First-principles data

Within PET-OMat-S (machine-learned potential), TiVO<sub>4</sub> (No. 113) (+2% uniaxial strain along [110]) is found to have an energy difference ΔE with respect to the unstrained lattice of 4.684 meV/atom and an axial stress under uniaxial loading (tensile positive) of 7.066 GPa.